Ag₂Cr₂TiSe₆ [P3̄1m], (101̄0) facet, film 16.3 angstroms in thickness by PBEsol -> surface energy 0.57 J/m²
Ta₃C₂ [R3̄m], (112̄0) facet, film 6.2 angstroms in thickness by r²SCAN -> surface energy 3.70 J/m²
ordered Ga₀.₄Al₀.₆As₀.₈Sb₀.₂ [Imm2], (010) facet, film 4.1 angstroms in thickness by HSE06 -> surface energy 0.57 J/m²
Mg2Pt3Pd8 [P-1], (010) surface, 17.7 Å film by rev-vdW-DF2 (remark: doubtful: it includes the strain energy of another functional's geometry) -> surface energy 1.88 J/m²
Mg₂IrZn₂ [C2/c], (001) facet, film 9.9 angstroms in thickness by r²SCAN-L (remark: doubtful: it includes the strain energy of another functional's geometry) -> surface energy 1.15 J/m²
CrMoCN [P3m1], (112̄0) facet, film 4.2 angstroms in thickness by r²SCAN -> surface energy 3.04 J/m²
Mg₃ZrAu₂ [Pmc2₁], (110) facet, film 4.0 angstroms in thickness by PBEsol -> surface energy 1.24 J/m²
Cu₅Ge [C2/m], (100) facet, film 15.3 angstroms in thickness by SG4 (remark: doubtful: it includes the strain energy of another functional's geometry) -> surface energy 1.67 J/m²
Nb₂RhCo₂ [P4/mbm], (100) facet, film 6.7 angstroms in thickness by PBEsol -> surface energy 2.96 J/m²
Rh₂CuAl₈ [C2/m], (010) facet, film 20.4 angstroms in thickness by PET-MAD-S 1.6 (machine-learned potential) -> surface energy 1.16 J/m²
CdF₂ [P4₂/mnm], (110) facet, film 10.8 angstroms in thickness by HSE06 -> surface energy 0.43 J/m²
Pb2Sn2SeTe3 [C2/m], (010) surface, 11.1 Å film by r²SCAN+rVV10 (remark: doubtful: it includes the strain energy of another functional's geometry) -> surface energy 0.51 J/m²